amorphous In-Ga-Zn oxide (In:Ga:Zn = 4:1:1), O atom (of a hydroxyl; neighbours In at 2.20 Å (which has 6 O), Zn at 2.23 Å (4 O), In at 2.33 Å (6 O); H at 0.974 Å; 0.97 Å from the defect) at interstitial H (charge +1; as a hydroxyl; nearest metals In at 2.6 Å, Zn at 2.6 Å, In at 2.7 Å, In at 2.8 Å and Ga at 3.2 Å), 1 eV broadening, energy scale calibrated to ZnO's measured peak
functional: LAK with a full core hole on r2SCAN geometries
remark: such values missed their lab check; a learned potential made the glass
onset of the O K-edge absorption (where the cross-section reaches 0.25 Mb): 533.51 eV
centroid of the O K-edge absorption (over 528 to 548 eV): 538.93 eV
peak energy of the O K-edge absorption (1st of 3 peaks): 535.1 eV
peak energy of the O K-edge absorption (2nd of 3 peaks): 540.2 eV
peak energy of the O K-edge absorption (3rd of 3 peaks): 547.0 eV

non-crystalline In–Ga–Zn oxide with [In]:[Ga]:[Zn] = 3:1:2, mean spectrum of 8 random O atoms, defect-free, quenched sample 1, 1 eV broadening, energy scale calibrated to ZnO's measured peak
functional: r2SCAN with half a core hole
remark: such values missed their lab check; a learned potential made the glass
onset of the O K-edge absorption (where the cross-section reaches 0.25 Mb): 531.44 eV
centroid of the O K-edge absorption (over 528 to 548 eV): 538.59 eV
peak energy of the O K-edge absorption (1st of 2 peaks): 533.5 eV
peak energy of the O K-edge absorption (2nd of 2 peaks): 539.0 eV

non-crystalline In–Ga–Zn oxide with [In]:[Ga]:[Zn] = 2:1:1, O atom (neighbours Ga at 1.88 Å (which has 5 O), Zn at 1.95 Å (5 O), In at 2.06 Å (5 O)), defect-free, quenched sample 2, 1 eV broadening, energy scale calibrated to ZnO's measured peak
functional: r2SCAN with half a core hole
remark: such values missed their lab check; a learned potential made the glass
onset of the O K-edge absorption (where the cross-section reaches 0.25 Mb): 530.98 eV
centroid of the O K-edge absorption (over 528 to 548 eV): 538.94 eV
peak energy of the O K-edge absorption (1st of 2 peaks): 534.3 eV
peak energy of the O K-edge absorption (2nd of 2 peaks): 541.3 eV

amorphous InGaZnO4 generated with a cooling rate of 3 K/ps, O atom (of a hydroxyl; neighbours Ga at 1.87 Å (which has 4 O), Zn at 2.00 Å (4 O); H at 0.989 Å; 0.99 Å from the defect) at interstitial H (charge +1; as a hydroxyl; nearest metals Ga at 2.3 Å, Zn at 2.4 Å, Zn at 2.5 Å, Ga at 2.6 Å and Zn at 3.2 Å), 1 eV broadening, energy scale calibrated to ZnO's measured peak
functional: LAK with a full core hole on r2SCAN geometries
remark: such values missed their lab check; a learned potential made the glass
onset of the O K-edge absorption (where the cross-section reaches 0.25 Mb): 533.93 eV
centroid of the O K-edge absorption (over 528 to 548 eV): 539.51 eV
peak energy of the O K-edge absorption (1st of 3 peaks): 536.1 eV
peak energy of the O K-edge absorption (2nd of 3 peaks): 538.8 eV
peak energy of the O K-edge absorption (3rd of 3 peaks): 546.7 eV

amorphous indium-zinc oxide (1:1 In:Zn), O atom (neighbours Zn at 2.02 Å (which has 3 O), Zn at 2.03 Å (5 O), In at 2.06 Å (5 O), In at 2.15 Å (5 O); 2.67 Å from the defect) at an O vacancy (charge 0; the missing O was bonded to 3 In and 1 Zn; nearest metals Zn at 1.8 Å, In at 2.0 Å, In at 2.5 Å, In at 2.7 Å and Zn at 2.8 Å), 1 eV broadening, energy scale calibrated to ZnO's measured peak
functional: LAK with a full core hole on r2SCAN geometries
remark: such values missed their lab check; a learned potential made the glass
onset of the O K-edge absorption (where the cross-section reaches 0.25 Mb): 531.58 eV
centroid of the O K-edge absorption (over 528 to 548 eV): 538.59 eV
peak energy of the O K-edge absorption (1st of 4 peaks): 533.3 eV
peak energy of the O K-edge absorption (2nd of 4 peaks): 535.2 eV
peak energy of the O K-edge absorption (3rd of 4 peaks): 538.4 eV
peak energy of the O K-edge absorption (4th of 4 peaks): 543.6 eV

amorphous In2O3, O atom (neighbours In at 2.06 Å (which has 6 O), In at 2.07 Å (5 O), In at 2.23 Å (6 O)), defect-free, quenched sample 4, 1 eV broadening, energy scale calibrated to ZnO's measured peak
functional: r2SCAN with a full core hole
remark: such values missed their lab check; a learned potential made the glass
onset of the O K-edge absorption (where the cross-section reaches 0.25 Mb): 531.12 eV
centroid of the O K-edge absorption (over 528 to 548 eV): 538.13 eV
peak energy of the O K-edge absorption (1st of 2 peaks): 533.5 eV
peak energy of the O K-edge absorption (2nd of 2 peaks): 537.6 eV

amorphous Ga2O3 (a-Ga2O3), O atom (neighbours Ga at 1.78 Å (which has 4 O), Ga at 1.78 Å (4 O); 3.63 Å from the defect) at an O vacancy (charge 0; the missing O was bonded to 3 Ga; nearest metals Ga at 1.3 Å, Ga at 1.7 Å, Ga at 2.4 Å, Ga at 3.3 Å and Ga at 3.7 Å), 1 eV broadening, energy scale calibrated to ZnO's measured peak
functional: LAK with a full core hole on r2SCAN geometries
remark: such values missed their lab check; a learned potential made the glass
onset of the O K-edge absorption (where the cross-section reaches 0.25 Mb): 531.53 eV
centroid of the O K-edge absorption (over 528 to 548 eV): 538.66 eV
peak energy of the O K-edge absorption (1st of 4 peaks): 533.3 eV
peak energy of the O K-edge absorption (2nd of 4 peaks): 535.7 eV
peak energy of the O K-edge absorption (3rd of 4 peaks): 539.5 eV
peak energy of the O K-edge absorption (4th of 4 peaks): 543.6 eV

non-crystalline In–Ga–Zn oxide with [In]:[Ga]:[Zn] = 5:1:6, O atom (of a hydroxyl; neighbours Zn at 2.05 Å (which has 4 O), In at 2.10 Å (6 O), In at 2.54 Å (6 O); H at 0.971 Å; 0.97 Å from the defect) at interstitial H (charge +1; as a hydroxyl; nearest metals Zn at 2.2 Å, Zn at 2.5 Å, In at 2.6 Å, In at 2.7 Å and Ga at 2.9 Å), 1 eV broadening, energy scale calibrated to ZnO's measured peak
functional: r2SCAN with a full core hole
remark: such values missed their lab check; a learned potential made the glass
onset of the O K-edge absorption (where the cross-section reaches 0.25 Mb): 533.37 eV
centroid of the O K-edge absorption (over 528 to 548 eV): 539.01 eV
peak energy of the O K-edge absorption (1st of 2 peaks): 535.3 eV
peak energy of the O K-edge absorption (2nd of 2 peaks): 540.2 eV

non-crystalline In–Ga–Zn oxide with [In]:[Ga]:[Zn] = 4:2:3, O atom (neighbours Zn at 1.89 Å (which has 4 O), Zn at 1.96 Å (4 O), In at 2.05 Å (4 O), In at 2.62 Å (6 O); 1.84 Å from the defect) at an O vacancy (charge +2; the missing O was bonded to 2 In, 1 Ga and 1 Zn; nearest metals Zn at 2.0 Å, In at 2.2 Å, Ga at 2.3 Å, In at 2.6 Å and Zn at 3.1 Å), 1 eV broadening, energy scale calibrated to ZnO's measured peak
functional: LAK with a full core hole on r2SCAN geometries
remark: such values missed their lab check; a learned potential made the glass
onset of the O K-edge absorption (where the cross-section reaches 0.25 Mb): 531.41 eV
centroid of the O K-edge absorption (over 528 to 548 eV): 538.17 eV
peak energy of the O K-edge absorption (1st of 3 peaks): 534.2 eV
peak energy of the O K-edge absorption (2nd of 3 peaks): 536.1 eV
peak energy of the O K-edge absorption (3rd of 3 peaks): 539.7 eV

non-crystalline In–Ga–Zn oxide with [In]:[Ga]:[Zn] = 3:1:1, O atom (neighbours Ga at 1.85 Å (which has 4 O), In at 2.09 Å (6 O), In at 2.10 Å (6 O)), defect-free, quenched sample 1, 1 eV broadening, energy scale calibrated to ZnO's measured peak
functional: r2SCAN with half a core hole
remark: such values missed their lab check; a learned potential made the glass
onset of the O K-edge absorption (where the cross-section reaches 0.25 Mb): 531.86 eV
centroid of the O K-edge absorption (over 528 to 548 eV): 538.88 eV
peak energy of the O K-edge absorption (1st of 2 peaks): 534.4 eV
peak energy of the O K-edge absorption (2nd of 2 peaks): 539.3 eV

amorphous In-Zn oxide (In:Zn = 1:3), O atom (neighbours Zn at 1.94 Å (which has 4 O), Zn at 2.01 Å (4 O), Zn at 2.03 Å (4 O), In at 2.06 Å (5 O)), defect-free, quenched sample 3, rearranged to a lower form, 1 eV broadening, energy scale calibrated to ZnO's measured peak
functional: r2SCAN with half a core hole
remark: such values missed their lab check; a learned potential made the glass
onset of the O K-edge absorption (where the cross-section reaches 0.25 Mb): 531.47 eV
centroid of the O K-edge absorption (over 528 to 548 eV): 539.04 eV
peak energy of the O K-edge absorption (1st of 4 peaks): 534.8 eV
peak energy of the O K-edge absorption (2nd of 4 peaks): 536.8 eV
peak energy of the O K-edge absorption (3rd of 4 peaks): 538.9 eV
peak energy of the O K-edge absorption (4th of 4 peaks): 542.8 eV

non-crystalline In–Ga–Zn oxide with [In]:[Ga]:[Zn] = 1:1:4, O atom (neighbours Ga at 1.89 Å (which has 4 O), Zn at 2.03 Å (4 O), Ga at 2.15 Å (5 O), In at 2.17 Å (5 O)), defect-free, quenched sample 3, 1 eV broadening, energy scale calibrated to ZnO's measured peak
functional: r2SCAN with a full core hole
remark: such values missed their lab check; a learned potential made the glass
onset of the O K-edge absorption (where the cross-section reaches 0.25 Mb): 532.32 eV
centroid of the O K-edge absorption (over 528 to 548 eV): 538.72 eV
peak energy of the O K-edge absorption (1st of 4 peaks): 534.7 eV
peak energy of the O K-edge absorption (2nd of 4 peaks): 536.4 eV
peak energy of the O K-edge absorption (3rd of 4 peaks): 540.0 eV
peak energy of the O K-edge absorption (4th of 4 peaks): 544.3 eV

non-crystalline In–Ga–Zn oxide with [In]:[Ga]:[Zn] = 1:1:2, O atom (of a hydroxyl; neighbours Zn at 2.01 Å (which has 4 O), Zn at 2.08 Å (5 O), In at 2.36 Å (6 O); H at 0.970 Å; 0.97 Å from the defect) at interstitial H (charge +1; as a hydroxyl; nearest metals Zn at 2.4 Å, Zn at 2.6 Å, Zn at 2.9 Å, In at 2.9 Å and In at 3.4 Å), 1 eV broadening, energy scale calibrated to ZnO's measured peak
functional: LAK with a full core hole on r2SCAN geometries
remark: such values missed their lab check; a learned potential made the glass
onset of the O K-edge absorption (where the cross-section reaches 0.25 Mb): 532.78 eV
centroid of the O K-edge absorption (over 528 to 548 eV): 539.21 eV
peak energy of the O K-edge absorption (1st of 3 peaks): 535.7 eV
peak energy of the O K-edge absorption (2nd of 3 peaks): 542.4 eV
peak energy of the O K-edge absorption (3rd of 3 peaks): 546.2 eV

amorphous In-Ga-Zn oxide (In:Ga:Zn = 2:1:2), O atom (neighbours Zn at 1.92 Å (which has 4 O), Zn at 2.01 Å (5 O), In at 2.06 Å (4 O), Zn at 2.07 Å (5 O)), defect-free, quenched sample 1, 1 eV broadening, energy scale calibrated to ZnO's measured peak
functional: r2SCAN with a full core hole
remark: such values missed their lab check; a learned potential made the glass
onset of the O K-edge absorption (where the cross-section reaches 0.25 Mb): 531.87 eV
centroid of the O K-edge absorption (over 528 to 548 eV): 538.62 eV
peak energy of the O K-edge absorption (1st of 4 peaks): 535.7 eV
peak energy of the O K-edge absorption (2nd of 4 peaks): 537.2 eV
peak energy of the O K-edge absorption (3rd of 4 peaks): 544.0 eV
peak energy of the O K-edge absorption (4th of 4 peaks): 546.8 eV

amorphous In-Ga-Zn oxide (In:Ga:Zn = 1:2:1), O atom (neighbours Ga at 1.89 Å (which has 4 O), In at 2.14 Å (6 O), In at 2.18 Å (5 O), In at 2.47 Å (6 O)), defect-free, quenched sample 4, 1 eV broadening, energy scale calibrated to ZnO's measured peak
functional: r2SCAN with half a core hole
remark: such values missed their lab check; a learned potential made the glass
onset of the O K-edge absorption (where the cross-section reaches 0.25 Mb): 531.79 eV
centroid of the O K-edge absorption (over 528 to 548 eV): 538.51 eV
peak energy of the O K-edge absorption (1st of 3 peaks): 533.6 eV
peak energy of the O K-edge absorption (2nd of 3 peaks): 538.1 eV
peak energy of the O K-edge absorption (3rd of 3 peaks): 539.7 eV

non-crystalline In–Ga–Zn oxide with [In]:[Ga]:[Zn] = 1:3:6, O atom (neighbours Zn at 1.89 Å (which has 4 O), Zn at 1.96 Å (4 O), In at 2.05 Å (6 O)), defect-free, quenched sample 4, 1 eV broadening, energy scale calibrated to ZnO's measured peak
functional: LAK with a full core hole on r2SCAN geometries
remark: such values missed their lab check; a learned potential made the glass
onset of the O K-edge absorption (where the cross-section reaches 0.25 Mb): 531.38 eV
centroid of the O K-edge absorption (over 528 to 548 eV): 538.06 eV
peak energy of the O K-edge absorption (1st of 2 peaks): 532.9 eV
peak energy of the O K-edge absorption (2nd of 2 peaks): 537.4 eV